Simulation summary

low-density amorphous structure of InGaZnO₄ at 5.24 grams per cubic centimetre, O atom (bonded to 2 Ga and 2 Zn; 3.34 Å from the defect) at an O vacancy (charge +2; the missing O was bonded to 2 Ga and 1 Zn; nearest metals Ga at 1.8 Å, Ga at 2.0 Å, Zn at 2.3 Å, Zn at 3.0 Å and Zn at 3.7 Å) by HSE06 on r2SCAN geometries (remark: such values missed their lab check; a learned potential made the glass; includes a lasting rearrangement of the glass) => quadrupole coupling C_Q of ¹⁷O 3.83 MHz